Relaxed structures from a DFT study of interstitial H in amorphous SnO2

They can include metastable forms and reference structures, such as a clean host or a free molecule. Learned potentials proposed many of the starting structures, and made any amorphous part.

A periodic cell (HO104Sn52, charge -1), relaxed in r2SCAN:
157
Lattice="12.6305 0 0 0 12.6305 0 0 0 12.6305" pbc="T T T"
Sn 12.022 4.596 0.125
Sn 8.586 5.9 0.129
O 1.153 1.367 0.165
Sn 4.413 6.485 0.175
Sn 8.184 11.569 0.223
O 6.078 11.806 0.199
O 3.815 1.132 0.3
Sn 2.704 2.918 0.324
O 9.732 7.71 0.262
O 0.541 11.239 0.446
Sn 5.756 1.077 0.87
Sn 1.073 7.761 0.909
O 1.1 4.019 1.041
O 6.741 5.497 0.962
O 3.662 4.789 1.122
O 5.864 3.061 1.194
O 12.229 6.374 1.186
O 2.268 9.361 1.35
O 4.944 9.761 1.398
O 7.69 0.602 1.551
Sn 9.278 1.9 1.698
O 11.275 3.578 1.744
O 9.631 5.786 1.821
O 7.832 10.462 1.796
O 4.727 7.13 1.997
Sn 10.729 7.519 2.043
O 12.283 8.89 2.034
O 2.417 11.941 2.105
O 2.602 2.319 2.326
O 8.535 3.641 2.365
O 2.169 7.045 2.398
O 10.279 11.811 2.35
Sn 0.963 10.498 2.477
Sn 5.99 10.973 2.579
O 5.093 0.178 2.657
Sn 6.681 4.322 2.66
Sn 0.628 3.05 2.769
Sn 3.653 8.679 2.78
O 9.203 8.543 2.876
Sn 3.277 5.55 3.016
O 0.277 1.162 3.097
Sn 10.286 4.507 3.317
Sn 3.166 0.729 3.363
Sn 9.193 10.524 3.446
O 10.09 1.837 3.459
O 5.058 4.903 3.742
Sn 11.244 0.278 3.843
O 2.048 4.244 3.849
O 7.439 6.043 3.878
O 10.62 6.575 3.95
O 2.074 9.381 3.918
O 4.918 9.907 3.962
O 12.545 11.223 4.042
O 6.714 2.737 4.055
O 12.146 4.082 4.12
O 7.329 11.001 4.137
H 7.661 2.595 4.246
O 3.921 7.235 4.407
Sn 8.872 7.419 4.655
O 4.132 1.897 4.758
Sn 5.748 6.555 4.839
O 1.29 6.581 4.882
O 2.41 12.329 4.922
O 9.362 4.219 4.99
O 9.883 11.78 4.961
O 9.349 9.336 5.194
O 6.897 8.19 5.272
Sn 0.898 4.787 5.508
O 7.984 1.173 5.61
Sn 1.666 8.35 5.623
Sn 6.32 10.118 5.617
O 5.441 12.079 5.582
O 11.997 0.703 5.722
Sn 6.024 1.452 5.676
O 1.327 2.72 5.955
Sn 0.57 11.748 6.005
O 1.912 10.299 6.42
Sn 3.638 11.574 6.369
Sn 3.295 2.751 6.511
O 2.78 4.78 6.54
O 8.977 6.463 6.455
O 12.568 8.208 6.509
O 5.328 3.103 6.699
O 5.529 5.885 6.688
Sn 9.713 10.702 6.669
Sn 10.042 4.481 6.793
O 12.114 4.429 6.902
O 4.779 9.861 6.864
O 11.719 10.762 6.998
O 3.786 0.842 7.147
O 10.464 2.476 7.091
O 2.916 7.909 7.146
Sn 12.484 2.06 7.22
O 7.627 10.567 7.156
Sn 8.7 1.589 7.415
O 8.193 3.645 7.418
O 1.099 0.345 7.605
Sn 3.701 6.172 7.694
O 9.995 8.872 7.71
O 6.757 1.155 7.841
O 9.612 12.402 7.915
Sn 6.397 4.328 7.984
Sn 11.98 9.035 8.149
Sn 8.845 7.243 8.29
O 3.289 11.271 8.373
O 2.597 2.619 8.502
O 10.092 5.517 8.576
Sn 3.784 9.336 8.636
O 4.542 4.69 8.773
Sn 2.752 0.511 8.918
O 7.276 5.947 8.911
O 4.699 7.525 8.914
O 7.404 8.465 9.093
O 12.361 2.303 9.15
O 12.495 7.307 9.157
Sn 7.221 10.469 9.172
O 2.366 5.823 9.353
O 9.237 1.739 9.707
O 6.446 3.252 9.736
O 2.21 8.941 9.713
O 12.001 10.221 9.684
Sn 6.199 1.234 9.753
O 9.171 10.399 9.802
Sn 3.001 3.966 9.895
O 5.347 10.109 9.857
O 4.343 0.858 10.039
O 9.938 7.653 10.03
O 7.389 12.265 9.962
Sn 9.761 12.348 9.951
Sn 11.192 6.088 10.111
Sn 6.19 7.161 10.184
Sn 1.453 7.303 10.454
O 1.679 0.185 10.573
Sn 0.232 1.593 10.922
O 11.589 12.515 10.858
O 1.631 3.232 11.138
O 0.207 5.629 11.133
O 5.387 5.612 11.265
Sn 9.069 8.857 11.392
O 4.12 3.435 11.502
O 7.74 7.205 11.468
Sn 9.384 2.434 11.592
Sn 12.082 10.5 11.599
O 6.606 1.722 11.731
O 11.418 2.846 11.695
O 10.33 5.262 11.744
O 5.076 8.117 11.697
O 7.397 9.994 11.7
O 9.193 0.255 11.845
Sn 6.125 3.755 11.787
O 8.123 4.079 11.799
O 0.273 8.516 11.807
O 3.393 10.942 11.762
Sn 5.147 10.126 12.002
O 2.481 6.928 12.192
O 10.171 10.32 12.283
Sn 2.318 12.325 12.623

A periodic cell (HO104Sn52, charge -1), relaxed in HSE06:
157
Lattice="12.6305 0 0 0 12.6305 0 0 0 12.6305" pbc="T T T"
O 1.148 1.36 0.141
Sn 12.009 4.606 0.129
Sn 8.584 5.898 0.135
Sn 4.385 6.484 0.151
Sn 8.11 11.59 0.207
O 6.048 11.817 0.164
O 3.797 1.144 0.296
Sn 2.687 2.916 0.309
O 9.7 7.71 0.282
O 0.558 11.215 0.423
Sn 5.73 1.084 0.86
Sn 1.072 7.758 0.916
O 1.084 4.003 1.026
O 6.781 5.511 0.998
O 3.649 4.79 1.106
O 5.881 3.068 1.174
O 12.219 6.389 1.172
O 2.271 9.348 1.373
O 4.952 9.766 1.396
O 7.657 0.626 1.533
Sn 9.243 1.912 1.705
O 11.277 3.598 1.751
O 9.65 5.782 1.812
O 7.814 10.516 1.806
O 4.7 7.134 1.957
Sn 10.72 7.529 2.039
O 12.291 8.882 2.038
O 2.387 11.953 2.103
O 2.586 2.312 2.318
O 8.543 3.645 2.406
O 2.161 7.029 2.4
O 10.298 11.776 2.383
Sn 0.969 10.485 2.483
O 5.068 0.165 2.634
Sn 5.971 10.97 2.594
Sn 6.69 4.324 2.651
Sn 0.624 3.064 2.763
Sn 3.652 8.664 2.785
O 9.214 8.566 2.89
Sn 3.29 5.548 2.993
O 0.26 1.191 3.11
Sn 10.3 4.534 3.318
Sn 3.148 0.731 3.359
O 10.082 1.798 3.434
Sn 9.18 10.533 3.46
O 5.075 4.921 3.709
Sn 11.249 0.266 3.838
O 2.057 4.258 3.836
O 7.449 6.054 3.905
O 10.601 6.597 3.936
O 2.071 9.352 3.924
O 6.688 2.737 4.041
O 4.91 9.899 3.957
O 12.569 11.236 4.041
O 12.165 4.113 4.1
O 7.311 10.984 4.142
H 7.628 2.584 4.243
O 3.945 7.22 4.375
Sn 8.867 7.432 4.662
O 4.118 1.887 4.766
Sn 5.755 6.548 4.842
O 1.299 6.578 4.94
O 2.42 12.328 4.915
O 9.411 4.228 4.998
O 9.878 11.779 4.973
O 9.322 9.346 5.207
O 6.879 8.191 5.279
Sn 0.913 4.775 5.505
O 7.954 1.205 5.605
Sn 1.67 8.353 5.64
Sn 6.315 10.114 5.625
O 5.437 12.081 5.589
O 12.001 0.702 5.717
Sn 6.002 1.455 5.668
O 1.334 2.723 5.966
Sn 0.565 11.748 6.008
O 1.915 10.312 6.399
Sn 3.633 11.576 6.367
Sn 3.294 2.742 6.524
O 8.994 6.486 6.46
O 12.584 8.24 6.527
O 2.78 4.765 6.565
O 5.324 3.086 6.711
O 5.516 5.86 6.674
Sn 9.705 10.711 6.673
Sn 10.05 4.474 6.806
O 12.114 4.393 6.878
O 4.775 9.875 6.859
O 11.706 10.77 6.996
O 3.775 0.833 7.143
O 10.455 2.47 7.119
O 2.943 7.907 7.137
Sn 12.482 2.059 7.21
O 7.62 10.561 7.167
Sn 8.691 1.59 7.396
O 8.194 3.649 7.422
O 1.106 0.349 7.588
Sn 3.705 6.168 7.7
O 9.99 8.886 7.724
O 6.772 1.163 7.853
O 9.582 12.408 7.928
Sn 6.396 4.324 7.986
Sn 11.965 9.044 8.151
Sn 8.849 7.246 8.293
O 3.284 11.258 8.364
O 2.624 2.608 8.509
O 10.111 5.534 8.569
Sn 3.807 9.331 8.633
O 4.548 4.696 8.78
Sn 2.754 0.498 8.912
O 7.273 5.953 8.895
O 4.73 7.523 8.897
O 12.39 2.293 9.134
O 7.42 8.464 9.106
O 12.489 7.322 9.171
Sn 7.236 10.464 9.178
O 2.38 5.82 9.368
O 6.441 3.246 9.732
O 2.274 8.901 9.731
O 12.109 10.215 9.673
Sn 6.204 1.227 9.75
O 9.237 1.737 9.757
O 9.174 10.414 9.814
Sn 3.002 3.96 9.889
O 5.363 10.106 9.858
O 4.356 0.839 10.005
O 9.936 7.658 10.032
O 7.384 12.258 9.966
Sn 9.743 12.36 9.968
Sn 11.188 6.101 10.116
Sn 6.201 7.156 10.185
Sn 1.45 7.302 10.456
O 1.683 0.2 10.563
O 11.582 12.514 10.833
Sn 0.228 1.591 10.909
O 1.638 3.224 11.127
O 0.191 5.629 11.131
O 5.42 5.614 11.294
Sn 9.074 8.854 11.402
O 4.115 3.451 11.497
O 7.751 7.196 11.459
Sn 9.402 2.433 11.623
Sn 12.1 10.488 11.58
O 6.575 1.715 11.722
O 11.423 2.853 11.693
O 10.324 5.272 11.742
O 5.078 8.113 11.687
O 7.408 9.986 11.718
Sn 6.126 3.74 11.771
O 8.122 4.062 11.82
O 0.3 8.509 11.811
O 3.394 10.953 11.785
O 9.197 0.222 11.875
Sn 5.13 10.117 12.003
O 2.472 6.928 12.191
O 10.227 10.273 12.248
Sn 2.304 12.326 12.622
